Calculations on an H atom (neighbours Ga at 1.59 Å (which has 3 O), Zn at 1.92 Å (4 O); nearest O at 2.54 and 2.72 Å) at an O vacancy holding one H (charge +1; as H on metal; the missing O was bonded to 2 Ga and 1 Zn; nearest metals Ga at 1.7 Å, Zn at 2.0 Å, Ga at 2.5 Å, Zn at 2.9 Å and Ga at 3.1 Å) in a-GaZnO (Ga:Zn = 2:1) with r2SCAN (remark: such values missed their lab check, which had only other elements; a learned potential made the glass; includes a lasting rearrangement of the glass) yield an electric quadrupole coupling constant C_Q of the ²H nucleus of 0.073 MHz and a η (EFG) of 0.26.